DFT results

tungsten [Pm-3n, cubic], Ru hopping between interstitial positions; RPBE on r²SCAN geometries (remark: not checked against measurements; activation energies built on it missed their lab check); Em (3D) 0.61 eV
wurtzite GaN [P63mc], F migration by the vacancy mechanism, path: the lowest for long-range travel within one plane, on N's site, paired with a vacancy of N, charge +3; PBEsol (remark: the pair may not be bound; not checked against measurements); activation energy for migration 3.13 eV